Simulation summary

With DFT (r2SCAN), we obtain for CsCl-type nickel monosilicide an electrons per atom (filled shells, Ni 3d) of 8.9, a band centre from the Fermi level (filled shells, Ni 3d) of -3.42 eV, an electrons per atom (filled shells, Si 3p) of 2.9 and a band centre from the Fermi level (filled shells, Si 3p) of -6.22 eV.
Calculations on PdNb$_2$Ta (Cmmm) with DFT (r2SCAN) yield an electrons per atom (filled shells, Ta 5d) of 4.0, a band centre from the Fermi level (filled shells, Ta 5d) of -1.74 eV, an electrons per atom (filled shells, Nb 4d) of 4.2, a band centre from the Fermi level (filled shells, Nb 4d) of -1.92 eV, an electrons per atom (filled shells, Pd 4d) of 9.2 and a band centre from the Fermi level (filled shells, Pd 4d) of -3.44 eV.
Calculations on Rb2Np(PO4)2 (P-3) with r2SCAN shifted to the HSE06 gap yield an onset of direct absorption at 1 per μm of 4.18 eV, a calculated onset above band gap of 0.14 eV, an onset of direct absorption at 10 per μm of 5.62 eV, a direct absorption at 589 nm of 0.00 per μm and an efficiency of an ideal solar cell 0.5 μm thick by direct absorption of 0.0 %.
With r2SCAN+rVV10, we obtain for RaP$_2$F$_{12}$ (P1) a hole density of states mass of 21 m_e, an effective density of valence states at 300 K of 2.4e+21 per cm³ and a distance to the next valence band of 0.01 eV.